First-principles data

RPBE//rev-vdW-DF2 run on Ir(acac)3 → Ir(acac)2 + acac (reactant and products adsorbed on Ir(211)), acac: acetylacetonate (remark: this method puts whole depositions too far uphill) finished: reaction energy (each species adsorbed separately) = -2.54 eV
rev-vdW-DF2//r²SCAN+rVV10 run on model Ru native oxide: disordered RuO₂ overlayer on Ru(0001), 3.8 OH per nm², reaction MoCl5 → MoCl4* + Cl* at a full inhibitor layer of bis(dimethylamino)dimethylsilane (bound by SiMe2(NMe2)2 + H* → SiC4H12N* + C2H7N; 1.9 per nm²), supercell area of 1.57 nm² (remark: not checked against measurements; its electronic state is in doubt; one patch of a glass that a learned potential made; other bonds change too) finished: reaction energy (from the separated reactants to the adsorbed products) = -1.53 eV
HSE06-D3(BJ)//r²SCAN+rVV10 run on clean Si(001)-2×1, reaction SbH3(g) → SbH2* + H* (dissociative adsorption) at facing atoms of two dimer rows (bare Si and bare Si), 2.36 nm² cell (remark: not checked against measurements; a state with two lone dangling bonds may have a lower, spin-polarized form) finished: reaction energy (from the separated reactants to the product) = -2.55 eV
r²SCAN+rVV10 run on a-Si₃N₄ with an areal density of 4.3 per nm² for NH₂ and 4.3 per nm² for NH, reaction [C2H3O2]* + Ru(chd)(CO)3 → [C2H3O2]Ru(chd)(CO)2* + CO (Ru(chd)(CO)3 = tricarbonyl(1,3-cyclohexadiene)ruthenium) at a full inhibitor layer of acetic acid (bound by AcOH + NH2* → C2H3O2* + NH3; 4.3 per nm²), less one molecule per cell,, supercell area of 1.16 nm² (remark: not checked against measurements; its edge-sharing tetrahedra may be unusually reactive; one patch of a glass that a learned potential made; the separated products may be too high; the slab has a lower form) finished: reaction energy (from the separated reactants to the separated products) = 0.90 eV
r²SCAN+rVV10//rev-vdW-DF2 run on reaction Ta(CH₃)₃Cl₂* + SiH₃* → Ta(CH₃)₃Cl* + SiH₃Cl* on the Si-terminated TaSi₂(10-12) surface (remark: this method puts whole depositions too far uphill) finished: reaction energy (each species adsorbed separately) = 0.38 eV
optB88-vdW//r²SCAN+rVV10 run on pristine Mo(110), reaction Hf(NMe2)4 → C8H23HfN4* + H* (by C-H scission; Hf(NMe2)4 = tetrakis(dimethylamido)hafnium) at a full inhibitor layer of butanal (bound by butanal → C4H7O* + ½ H2; 5.9 per nm²), less one molecule per cell,, supercell area of 1.54 nm² (remark: not checked against measurements; a product has no bond to the surface, and might desorb) finished: reaction energy (from the separated reactants to the adsorbed products) = 0.13 eV
ωB97M-V//r²SCAN+rVV10 run on amorphous SiO2 with 4.1 OH per nm², reaction O-H* + Mo(NMe2)4 → O-Mo(NMe2)3* + HNMe2 (Mo(NMe2)4 = tetrakis(dimethylamido)molybdenum), 1.45 nm² cell (remark: not checked against measurements; one patch of a glass that a learned potential made; the slab has a lower form) finished: reaction energy (from the separated reactants to the separated products) = -1.29 eV
rev-vdW-DF2//r²SCAN+rVV10 run on bare W(110), reaction AlCl3 → AlCl2* + Cl*, 1.13 nm² cell (remark: not checked against measurements) finished: reaction energy (from the separated reactants to the adsorbed products, with the surface annealed) = -2.81 eV